Computed values

With rev-vdW-DF2, we obtain for AlH2Br adsorbed on Al-terminated γ-TiAl(110) (remark: a bond is so stretched that an adsorbate may be little more than its pieces) a minimum adsorbate–surface Al–Ti distance of 2.63 Å, a nearest-neighbour distance from adsorbate Al to surface Al of 2.78 Å, a minimum adsorbate–surface H–Al distance of 1.77 Å, a minimum adsorbate–surface H–Ti distance of 1.83 Å, an Al–Br bond distance in the adsorbate of 2.30 Å and an Al–H bond distance in the adsorbate of 1.81 Å. With rev-vdW-DF2, we obtain for Al(CH3CH(CH2)CH3)(CH3) adsorbed on Al-terminated Al3Ti(110) (remark: some starts fell apart, so it may be short-lived) a minimum adsorbate–surface Al–Ti distance of 2.88 Å, a nearest-neighbour distance from adsorbate Al to surface Al of 3.02 Å, a longest Al-C bond length in the adsorbate of 2.01 Å and a longest C-C bond length in the adsorbate of 1.54 Å.